Within GGA-PBEsol, BeZn3S2TeSe (Amm2) is found to have a conduction-band effective mass of 0.18 m0.